At the HSEsol level, BiLiSe₂ in R3̄m shows a computed least direct gap of 1.47 eV, a computed band gap with spin-orbit coupling of 0.74 eV, a density of 6.66 g/cm³ and an energy above competing phases of -22 meV/atom. According to r2SCAN+U, MnCaBr₄ in Fdd2 has a magnetic moment of 0.00 μB per atom. At the r2SCAN+rVV10 level, TlMgBr3 in R-3 shows a magnetic moment of 0.00 μB per atom. At the DFT (r2SCAN) level, RhCoFe₂ in Fm3̄m shows a magnetic moment of 2.31 μB per atom. At the DFT (r2SCAN) level, VCr2B2 in P42/mnm shows a volume of 9.1 Å³ per atom. At the DFT (r2SCAN) level, MnGdB₂ in Pnma shows a density of 7.73 g/cm³, a cohesive energy of 5.34 eV/atom and a states at Fermi level of 0.31 per eV per atom. According to DFT (PBE), NbCoAs in Pnma has a shear modulus of 81 GPa and a Young's modulus of 214 GPa. According to DFT (r2SCAN), Ir₃Y₂Li in P6₃/mmc has a bulk modulus of 151 GPa. According to DFT (r2SCAN), NbTiKO₅ in P2₁/m has a formation energy of -2.97 eV per atom. According to hybrid DFT (HSE06), GaPdZrLi in F4̄3m has a formation energy of -0.74 eV per atom. According to DFT (r2SCAN), RuReTa₂ in Fm3̄m has a centre of the filled Ru d states of -3.70 eV. According to DFT (r2SCAN), Mo₂CuKO₈ in C2/m has a formation energy of -1.78 eV per atom. According to r2SCAN+rVV10, MnNaSe₂ in Pm has a formation energy of -0.82 eV per atom. At the DFT (PBE) level, tetragonal Pb₂CsBr₅ in I4/mcm shows a volume of 37.2 Å³ per atom. At the r2SCAN+U level, NiLi₂RbF₆ in P1̄ shows a formation energy of -2.63 eV per atom. At the hybrid DFT (HSE06) level, FeScO3 in R3m shows a volume of 11.2 Å³ per atom. According to hybrid DFT (HSE06), BaAg2SnSe4 in I222 has a computed least direct gap of 1.23 eV. At the DFT (r2SCAN) level, Fe₃MnAs₂ in P4mm shows a lead of parallel spins over the best other order of -51 meV per magnetic atom. According to rev-vdW-DF2, Y₂CaBr₆ in C2/m has a largest atomic moment of 0.36 μB, a magnetisation of 0.00 T and a lead of parallel spins over the best other order of -26 meV per magnetic atom. At the DFT (r2SCAN) level, Ni₁₂Lu₂As₇ in P6̄ shows a formation energy of -0.53 eV per atom. According to DFT (PBE), Mn₂ZnO₄F₂ in P4₂/mnm has a formation energy of -1.74 eV per atom. At the DFT (r2SCAN) level, Sn₂Au₂TiLi in I4̄2d shows a largest atomic moment of 0.23 μB, a magnetisation of 0.03 T, a size of the spin polarisation at Fermi level of 13 % and a lead of parallel spins over the best other order of 2 meV per magnetic atom. At the DFT (r2SCAN) level, KAt in Pm-3m shows a magnetic moment of 0.00 μB per atom. According to r2SCANh, Ca3B2N4 in Immm has a computed band gap of 2.45 eV. At the DFT (r2SCAN) level, K₃AsF₆ in C2/m shows a volume of 19.0 Å³ per atom. At the DFT (r2SCAN) level, VTaH₂Se₄ in P6̄m2 shows a formation energy of -0.70 eV per atom. According to r2SCAN+rVV10, GdBa₂KTe₄ in Fmm2 has a volume of 39.8 Å³ per atom. According to r2SCAN+U, Ca3FeO4 in R-3m has a computed band gap of 2.65 eV. At the r2SCAN+rVV10 level, strontium hexafluorotitanate in R3̄ shows a formation energy of -3.94 eV per atom. At the DFT (PBE) level, tellurium trioxide in R32 shows a formation energy of -0.61 eV per atom. As measured, TeO3 (R-3c) has a formation enthalpy of -352 kJ/mol. According to r2SCAN+rVV10, Cs2PbSn in C2 has a magnetic moment of 0.00 μB per atom. According to DFT (r2SCAN), NiCoO₅P in Imma has a density of 4.63 g/cm³, an energy above competing phases of 28 meV/atom and a cohesive energy of 5.12 eV/atom.